First-principles data

compound, symmetry, system, theory, remark, result
La3CoAl3Sn2(10-10) surface, #189, 12.8-Å-thick slab, GGA-PBEsol, -, computed band gap Eg 0.00 eV
GeSiCSn, Pmm2, "(010) surface, 5.6 Å film", r²SCAN, -, computed band gap Eg 0.00 eV
Co2PdPt, #2, -, GGA-PBEsol, -, atomic volume 12.8 Å^3/atom
Ti2NiAl3, #194, -, GGA-PBEsol, -, K0 133 GPa
ZrBi, #198, -, PET-OMAD-S (machine-learned potential), -, ΔEf -0.49 eV/atom
In2Ga3BAs6, #25, "neutral Ga antisite on the In site (Ga_In) (site 1 of 2), 24-atom supercell, elemental reference states", MACE-MPA-0 (machine-learned potential), -, formation enthalpy -0.31 eV
Al2O3, #194, "neutral vacancy on the Al sublattice (V_Al) (6-fold site), Al-rich limit, 40-atom supercell", HSE, doubtful: it includes the strain energy of another functional's geometry, formation enthalpy 12.55 eV
Cu2SnBi(10-10) surface, #164, 7.3-Å-thick slab, SOGGA, doubtful: it includes the strain energy of another functional's geometry, specific surface energy 0.76 J/m^2